ZrNb3V8 (P3m1), neutral Nb vacancy (next to 4 Nb and 12 V), 36-atom cell / r2SCAN meta-GGA / density of states within about 0.4 eV of the Fermi level 1.237 states/eV per atom
monoclinic Pd-Ag compound Pd$_2$Ag$_5$ (001) (C2/c, No. 15), 7.3 Å slab / r²SCAN+SOC (remark: doubtful) / density of states within about 0.2 eV of the Fermi level 0.275 states/eV per atom
Y2Pt3CuGe4 (P-4m2), neutral Cu-on-Y antisite, 30-atom cell / r2SCAN meta-GGA / mean outward shift of the defect site's first shell of neighbours 0.003 Å / largest shift of a host atom 0.079 Å
monoclinic Ti$_4$Sb$_4$TeSe$_3$ (C2, No. 5) / DFT (PBEsol) / formation energy -0.66 eV/atom
orthorhombic BaMgS$_2$ (barium magnesium sulfide) (Pnma, No. 62), (100) facet, 7.1 Å slab / HSE06 hybrid DFT / computed smallest direct gap 2.587 eV
Fe4Pt2Pd2Ni (C2/m), (100) surface, 5.4 Å film / HSE06 hybrid DFT / work function 4.31 eV
hexagonal Hf$_2$Mn$_3$Ge (hafnium manganese germanide) (P6$_3$/mmc, No. 194) / HSE06 hybrid DFT / density of states within about 0.4 eV of the Fermi level 0.510 states/eV per atom / spin polarisation near the Fermi level -33.43 % / largest spin moment on one atom 3.243 μB
ZrTi3B2 (Cm) / r2SCAN meta-GGA / mean distance from Zr to its 3 nearest neighbours 2.508 Å / mean distance from Ti to its 3 nearest neighbours 2.369 Å
orthorhombic CuGeO$_3$ (Pmma, No. 51), Sb$_\text{Ge}$, 25% Sb doping / r²SCAN+rVV10 (remark: not the ground state) / net spin moment of the cell 3.072 μB / largest spin moment on one atom 0.607 μB
Au (Im-3m), (311) surface, 6.4 Å film / DFT (PBEsol) / surface energy 1.11 J/m2 [measured: Au (fcc, Fm-3m): mean surface energy = 1.4 J/m² (solid surface tension)]
orthorhombic Fe$_6$Ga$_4$Si$_3$Ge$_5$ (Amm2, No. 38) / optPBE-vdW (remark: doubtful: it includes the strain energy of another functional's geometry) / energy of mixing from Fe3Ga2Si4 and Fe3Ga2Ge4 in the Cmcm structure 13.56 meV/atom
InGaSTe (P-6m2), As substituting for Te, 1 in 8 / rVV10 (remark: doubtful) / net spin moment of the cell 0.221 μB / largest spin moment on one atom 0.049 μB
orthorhombic Hg$_2$Zn$_3$Se$_4$Te (010) (Imm2, No. 44), 6.3 Å slab / DFT (PBEsol) / surface energy 0.32 J/m2
orthorhombic Pd$_5$Te (palladium telluride) (Cmmm, No. 65), neutral O$_\text{i}$, supercell of 36 atoms / HISS / density of states within about 0.4 eV of the Fermi level 0.401 states/eV per atom
Y3Ag2Al (C2/m) / HSE06 hybrid DFT / computed band gap 0.00 eV
cubic Pd-Ni-Zn-In compound PdNiZnIn (110) (F$\bar{4}$3m, No. 216), 10.9 Å slab / DFT-LDA / work function 4.69 eV